First-principles data

a single S adatom on Ta(110) by PBEsol (remark: the same calculation in r2SCAN+rVV10 missed its lab check on barriers) -> E_a for hopping along the fast-diffusion direction 0.712 eV
single Co adatom on the Ru(0001) surface whose outermost layer is one-quarter Ti by RPBE (remark: not checked against measurements; the added element's arrangement is assumed) -> E_a for hopping along the fast-diffusion direction 0.594 eV
lone Ge ad-atom on Rh(110) by RPBE (remark: the same calculation in r2SCAN+rVV10 missed its lab check on barriers) -> E_a for hopping along the fast-diffusion direction 0.294 eV, second-lowest directional hopping barrier for surface diffusion 1.016 eV, E_a (exchange mechanism, adatom with surface atom) 0.745 eV
single Co adatom on the Al(111) surface whose outermost layer is one-quarter Mg by r²SCAN+rVV10 (remark: not checked against measurements; the adatom is metastable, as it's lower once it enters or rearranges the surface; functionals disagree on its spin; the added element's arrangement is assumed) -> E_a for hopping along the fast-diffusion direction 0.901 eV, E_a (exchange mechanism, adatom with surface atom) 0.328 eV
a single Os adatom on Pt(111) by PBEsol (remark: the same calculation in r2SCAN+rVV10 missed its lab check on barriers) -> E_a for hopping along the fast-diffusion direction 0.387 eV
isolated Co(ads) on biaxially strained Ti(0001) (ε = −3%, compressive) by RPBE (remark: not checked against measurements; probably depends on the cell's size; functionals disagree on its spin; the clean slab's structure differs between functionals) -> E_a for hopping along the fast-diffusion direction 0.214 eV
single nitrogen adatom on a bare TiC(100) surface by rev-vdW-DF2 (remark: the same calculation in r2SCAN+rVV10 missed its lab check on barriers) -> E_a for hopping along the fast-diffusion direction 0.726 eV
lone In ad-atom on Os(0001) by RPBE (remark: the same calculation in r2SCAN+rVV10 missed its lab check on barriers) -> E_a for hopping along the fast-diffusion direction 0.050 eV
isolated Mn(ads) on biaxially strained W(110) (ε = −1.5%, compressive) by RPBE (remark: not checked against measurements) -> E_a for hopping along the fast-diffusion direction 0.339 eV
single bismuth adatom on a bare InP(110) surface by rev-vdW-DF2 (remark: the same calculation in r2SCAN+rVV10 missed its lab check on barriers) -> E_a for hopping along the fast-diffusion direction 0.263 eV, second-lowest directional hopping barrier for surface diffusion 1.047 eV
isolated Mo(ads) on biaxially strained Au(111) (ε = −3%, compressive) by r²SCAN+rVV10 (remark: not checked against measurements; the adatom is metastable, as it's lower once it enters or rearranges the surface) -> E_a for hopping along the fast-diffusion direction 0.028 eV
one Ag adatom on Si(111):F (one F on each surface Si) by PBEsol (remark: the same calculation in r2SCAN+rVV10 missed its lab check on barriers; an idealized termination) -> E_a for hopping along the fast-diffusion direction 0.241 eV
single adsorbed ruthenium atom on (111)-oriented silver strained 1.5% in biaxial tension by r²SCAN+rVV10 (remark: not checked against measurements) -> E_a for hopping along the fast-diffusion direction 0.043 eV
single O adatom on bare CoSi2(111), ending in a Si-Co-Si trilayer by r²SCAN+rVV10 (remark: this method missed its lab check on barriers) -> E_a for hopping along the fast-diffusion direction 0.542 eV
isolated Co adatom on one Pd layer pseudomorphic with Cu(100) by PBEsol (remark: not checked against measurements; the adatom is partly embedded, or the surface buckles under it; probably depends on the cell's size; the added element's arrangement is assumed) -> E_a for hopping along the fast-diffusion direction 0.623 eV, E_a (exchange mechanism, adatom with surface atom) 0.893 eV
single indium adatom on a bare NiAl(110) surface by r²SCAN+rVV10 (remark: this method missed its lab check on barriers) -> E_a for hopping along the fast-diffusion direction 0.047 eV
isolated F adatom on single-layer WS2 by r²SCAN+rVV10 (remark: this method missed its lab check on barriers) -> E_a for hopping along the fast-diffusion direction 0.482 eV
lone Zr ad-atom on Nb(110) by RPBE (remark: the same calculation in r2SCAN+rVV10 missed its lab check on barriers) -> E_a for hopping along the fast-diffusion direction 0.166 eV
lone Ta adatom on an octahedrally coordinated (1T) ZrS2 monolayer by PBEsol (remark: the same calculation in r2SCAN+rVV10 missed its lab check on barriers) -> E_a for hopping along the fast-diffusion direction 1.022 eV
single W adatom on the Mo(110) surface whose outermost layer is one-quarter Zr by RPBE (remark: not checked against measurements; the added element's arrangement is assumed) -> E_a for hopping along the fast-diffusion direction 2.025 eV
lone Ni adatom on biaxially stretched graphene (3% tensile strain) by PBEsol (remark: the same calculation in r2SCAN+rVV10 missed its lab check on barriers) -> E_a for hopping along the fast-diffusion direction 0.457 eV
isolated Au adatom on single-layer MoTe2 by PBEsol (remark: the same calculation in r2SCAN+rVV10 missed its lab check on barriers) -> E_a for hopping along the fast-diffusion direction 0.153 eV